DFT results

IrRu(11-20) surface in P-6m2, No. 187, 6.8-Å-thick slab by r2SCAN -> E$_{vac}$ − E$_F$ 4.6 eV
Zn$_2$LaMg$_2$(100) surface in I4/mmm, No. 139, 4.3-Å-thick slab by r2SCAN+SOC -> E$_{vac}$ − E$_F$ 3.4 eV
Hf$_2$Se, (0001) surface slab, ~12 Å thick by r2SCAN+SOC -> E$_{vac}$ − E$_F$ 4.2 eV
ZnCaBa$_4$, (101) surface slab, ca. 8 Å thick, in the ordered crystal's own setting by PBEsol -> E$_{vac}$ − E$_F$ 2.4 eV